Calculated properties

C15 Os2La; DFT (r2SCAN); formation energy from the elements: -0.03 eV/atom